First-principles data

PBEsol run on MgBe3O4 (space group P63mc) finished: electron effective mass = 0.49 m_e
rVV10 run on HfSn2S6 (space group R-3) finished: electron effective mass = 0.50 m_e
PBEsol run on PtSnS (space group Pca21) finished: electron effective mass = 0.21 m_e
HISS run on MgHg2BeTe4 (space group P-4m2) finished: electron effective mass = 0.13 m_e
AM05 run on CdLa2SiO6 (space group R-3) finished: electron effective mass = 0.65 m_e
r²SCAN run on ZnAl6SnN8 (space group P-42m) finished: electron effective mass = 0.29 m_e
r²SCAN run on CrP2 (space group P-6m2) (remark: doubtful: the gap is so narrow that the bands may be inverted) finished: electron effective mass = 0.56 m_e
BEEF-vdW run on HfZr3Cl8 (space group R3m) finished: electron effective mass = 0.82 m_e
LDA run on InGa2P2As (space group I-4m2) finished: electron effective mass = 0.06 m_e
r2SCAN+D3(BJ) run on Cs2AsBr5 (space group I4mm) finished: electron effective mass = 0.73 m_e
r²SCAN run on GaAlB2N4 (space group Cm) finished: electron effective mass = 0.71 m_e
LAK run on InAl5As4P2 (space group P3m1) finished: electron effective mass = 0.40 m_e